Simulation summary

HfOs (R-3m), Nb substituting for Hf, under +2% of biaxial strain in the (111) plane, 1 in 16; PET-OMat-S (machine-learned potential); substitution energy 1.22 eV
ordered TiS0.5Se1.5 (#156), arsenic-for-selenium substitution (site 2 of 3), 1 in 12; PBE+D3(BJ); substitution energy 1.45 eV
chalcopyrite ZnGeAs2 (I-42d), Se substituting for As, under +3% of biaxial strain in the (001) plane, 1 in 16; PET-OMat-S (machine-learned potential); substitution energy -0.14 eV
YSeH (#187), zirconium-for-yttrium substitution, under +0.5% of biaxial strain in the (0001) plane (on the ordered crystal's own axes), 1 in 8; TPSS (remark: doubtful: it includes the strain energy of another functional's geometry); substitution energy 2.45 eV
omeiite (OsAs2), germanium-for-arsenic substitution, 1 in 16; r2SCAN; substitution energy 1.04 eV
ordered W0.5Mo0.5SSe (#156), chlorine-for-sulfur substitution (next to 3 Mo), under -1.5% of biaxial strain in the (0001) plane, 1 in 8; PBE+D3(BJ); substitution energy 1.18 eV
CdB4Sn (Pmmm), Li substituting for Cd, 1 in 4; r2SCAN+rVV10 (remark: doubtful: it includes the strain energy of another functional's geometry); substitution energy -1.76 eV
SiC (#156), boron-for-carbon substitution (site 5 of 5), 1 in 20; PET-OMat-S (machine-learned potential); substitution energy 1.97 eV
β-GaSe (#194), iodine-for-selenium substitution, under +2.4% of biaxial strain in the (0001) plane, 1 in 16; PBE+D3 (remark: doubtful: the cell isn't fully relaxed); substitution energy 1.05 eV
MgTa2O6 (#31), nitrogen-for-oxygen substitution (site 4 of 4), 1 in 24; PBEsol; substitution energy 5.25 eV
δ′-NbN (#194), zirconium-for-niobium substitution, 1 in 18; PET-OMAD-S (machine-learned potential); substitution energy -1.23 eV
GeSi5 (#44), magnesium-for-silicon substitution (next to 2 Ge and 2 Si), 1 in 25; r2SCAN+rVV10 (remark: doubtful: it includes the strain energy of another functional's geometry); substitution energy 2.21 eV
ordered CdSe0.5Te0.5 (#156), arsenic-for-tellurium substitution, 1 in 9; LDA; substitution energy 1.25 eV
ordered In0.5Al0.5N (#122), germanium-for-indium substitution, under +1.2% of biaxial strain in the (001) plane (on the ordered crystal's own axes), 1 in 8; MACE-MPA-0 (machine-learned potential); substitution energy -0.09 eV
Ti2P (#157), antimony-for-phosphorus substitution (site 2 of 2), 1 in 9; PET-MAD-S 1.6 (machine-learned potential); substitution energy 2.02 eV
W3MoS8 (Pmm2), Br substituting for S (site 2 of 4), 1 in 16; PBE+D3(BJ); substitution energy 1.93 eV
Na3BP2 (#14), selenium-for-phosphorus substitution (site 2 of 2), 1 in 8; vdW-DF-cx; substitution energy 0.27 eV
fluorite-type NiSi2, cobalt-for-nickel substitution, 1 in 8; PBE; substitution energy -0.65 eV
WSeTe (#187), phosphorus-for-selenium substitution, 1 in 8; rev-vdW-DF2; substitution energy 0.94 eV
B20 RhGe (#198), tin-for-germanium substitution, 1 in 16; PET-MAD-S 1.6 (machine-learned potential); substitution energy 0.23 eV
BiTe (#164), phosphorus-for-tellurium substitution (site 2 of 3), 1 in 18; SevenNet-0+D3(BJ) (machine-learned potential); substitution energy 0.93 eV
AlB2-type ZrB2 (P6/mmm), Hf substituting for Zr, 1 in 8; MS2 (remark: doubtful: it includes the strain energy of another functional's geometry); substitution energy 0.01 eV
W4SSe7 (Pm), I substituting for Se (site 2 of 7), 1 in 14; r2SCAN+rVV10 (remark: doubtful: it includes the strain energy of another functional's geometry); substitution energy 1.99 eV
Co2FeAl (Fm-3m), Mn substituting for Fe, 1 in 8; PET-OMat-S (machine-learned potential); substitution energy -0.11 eV